First-principles data

r²SCAN+rVV10 gives the reaction Zr-O + H2 → Zr-H + H-O of one molecule with one Zr-O bond in Zr2Al2O7 in the amorphous state (one typical site with d(Zr–O) = 2.17 Å, CN(attacked Zr) = 7 O, CN(leaving O) = 1 Al + 2 Zr, angles at O = 97° and 107° to this bond) (remark: this method missed its lab check on reaction energies; a learned potential made the glass; other bonds change too; the search is unsure in glasses with a metal; the attacked bond doesn't fully break) a reaction energy (from the free gas and the empty glass, negative if favourable) of 1.79 eV.
r²SCAN+rVV10//rev-vdW-DF2 predicts that SiOC(CH3)(CHC(CH3)(O))* → acac* + Si* on the Rh(100) surface (acac: acetylacetonate) (remark: not checked against measurements) has a reaction energy (each species adsorbed separately) of -0.23 eV.
r²SCAN+rVV10 gives the reaction Ta-O + CH3OH → Ta-OCH3 + H-O of one molecule with one Ta-O bond in amorphous Ta2O5 (mean over 3 typical bonds) (remark: this method missed its lab check on reaction energies; a learned potential made the glass; the search is unsure in glasses with a metal; at some sites the attacked bond doesn't fully break; at some sites it includes a lasting rearrangement of the glass) a reaction energy (from the free gas and the empty glass, negative if favourable) of 1.09 eV.
optB88-vdW//rev-vdW-DF2 predicts that SiHN(CH3)2(a) → N(CH3)2(a) + SiH(a), Ti5Si3(0001), Si/Ti termination (remark: not checked against measurements; the program warned about an electronic state) has a reaction energy (each species adsorbed separately) of 0.04 eV.